Simulation summary

Task: estimate the DFT (PBEsol) result for Fe2CoNi (space group P-6m2).
Answer: formation enthalpy 0.07 eV per atom

Task: estimate the PET-MAD-S 1.6 (machine-learned potential) result for W2Sn2S6TeSe (space group P3m1) (remark: doubtful: it includes the strain energy of another functional's geometry).
Answer: formation enthalpy -0.38 eV per atom

Q: What does SCAN give for AgSb₃Sn (space group #8) (remark: doubtful: it includes the strain energy of another functional's geometry)?
A: The formation enthalpy is 0.22 eV per atom.

Task: estimate the PET-OMat-S (machine-learned potential) result for PtNi3Ge4 (space group Pm).
Answer: formation enthalpy -0.33 eV per atom

Q: What does SevenNet-0+D3(BJ) (machine-learned potential) give for AsIn₅Sb₄ (space group #44)?
A: The formation enthalpy is -0.06 eV per atom.

Experimentally, SnO2 (P42/mnm) has a formation enthalpy of -581 kJ/mol (tetragonal, 293 K).
Task: estimate the LAK result for rutile SnO2 (space group P42/mnm).
Answer: formation enthalpy -2.04 eV per atom

Task: estimate the DFT (LDA) result for Ga₂NP (space group #166).
Answer: formation enthalpy 0.00 eV per atom

Experiment gives SiC (P63mc) a formation enthalpy of -66.6 kJ/mol (4H).
Q: What does DFT (r2SCAN) give for 4H-SiC (space group P63mc) (started as P63mc) (remark: doubtful: it includes the strain energy of another functional's geometry)?
A: The formation enthalpy is -0.36 eV per atom.

Task: estimate the DFT (r2SCAN) result for MnGeO4 (space group Cmmm) (remark: not the ground state; doubtful: it includes the strain energy of another functional's geometry).
Answer: formation enthalpy -1.94 eV per atom

Task: estimate the DFT (PBE) result for Al2SbP (space group P-4m2).
Answer: formation enthalpy -0.32 eV per atom

Task: estimate the DFT (r2SCAN) result for CoNiSi₄ (space group #123) (remark: doubtful: it includes the strain energy of another functional's geometry).
Answer: formation enthalpy -0.42 eV per atom

Q: What does DFT (PBE) give for Ag₂P₂Y (space group #139)?
A: The formation enthalpy is -0.45 eV per atom.

Q: What does optB88-vdW give for ZrPd5 (space group F-43m) (remark: doubtful: it includes the strain energy of another functional's geometry)?
A: The formation enthalpy is -0.43 eV per atom.

Q: What does DFT (PBEsol) give for HfO₉Sn₃Ti₂ (space group #99) (remark: doubtful: it includes the strain energy of another functional's geometry)?
A: The formation enthalpy is -2.37 eV per atom.

Task: estimate the DFT (LDA) result for AlB7N8 (space group Imm2) (remark: doubtful: it includes the strain energy of another functional's geometry).
Answer: formation enthalpy -1.24 eV per atom

Q: What does MACE-MPA-0 (machine-learned potential) give for CuOSeY (space group #160)?
A: The formation enthalpy is -1.81 eV per atom.

Q: What does DFT (LDA) give for Al₂In₃P₄Sb (space group #8) (remark: doubtful: it includes the strain energy of another functional's geometry)?
A: The formation enthalpy is -0.27 eV per atom.

Task: estimate the DFT (PBE) result for AlN₄ScY₂ (space group #111).
Answer: formation enthalpy -1.36 eV per atom

Q: What does revPBE give for NiTaNbMo3 (space group Cmm2) (remark: doubtful: it includes the strain energy of another functional's geometry)?
A: The formation enthalpy is 0.04 eV per atom.

Task: estimate the DFT (PBEsol) result for Cd₆S₃SeTe₂ (space group #156).
Answer: formation enthalpy -0.49 eV per atom

Measurements on InTe (I4/mcm) find a formation enthalpy of -17.2 kcal/mol (298 K).
Q: What does WC give for indium(II) telluride (InTe) (space group #58) (remark: doubtful: it includes the strain energy of another functional's geometry)?
A: The formation enthalpy is -0.23 eV per atom.

Q: What does DFT (PBE) give for CoCu2 (space group I4/mmm)?
A: The formation enthalpy is 0.12 eV per atom.

Q: What does MACE-MPA-0 (machine-learned potential) give for Co₂IP (space group #166)?
A: The formation enthalpy is -0.12 eV per atom.

Q: What does DFT (r2SCAN) give for GeS₂Sc₂Te₂ (space group #160) (remark: doubtful: it includes the strain energy of another functional's geometry)?
A: The formation enthalpy is -0.57 eV per atom.

Task: estimate the DFT (PBE) result for Cr₂Ni₆P₃ (space group #59).
Answer: formation enthalpy -0.43 eV per atom

In the lab, CoP (Pnma) shows a formation enthalpy of -35 kcal/mol (298 K).
Q: What does PET-OMat-S (machine-learned potential) give for CoP (space group Pnma)?
A: The formation enthalpy is -0.60 eV per atom.

Q: What does DFT (PBE) give for Al₄Fe₈Y (space group #139)?
A: The formation enthalpy is -0.23 eV per atom.

Task: estimate the DFT (LDA) result for GeSi₃Sn₃ (space group #8).
Answer: formation enthalpy 0.10 eV per atom

Q: What does SCAN give for PbSn₄Te₅ (space group #139)?
A: The formation enthalpy is -0.25 eV per atom.

Task: estimate the WC result for AlGaSe₃ (space group #8) (remark: doubtful: it includes the strain energy of another functional's geometry).
Answer: formation enthalpy -0.63 eV per atom

Task: estimate the PET-OMAD-S (machine-learned potential) result for InGaSc2N4 (space group P3m1).
Answer: formation enthalpy -1.00 eV per atom

Task: estimate the revTPSS result for O₆Pb₂ScTa (space group #25) (remark: doubtful: it includes the strain energy of another functional's geometry).
Answer: formation enthalpy -2.35 eV per atom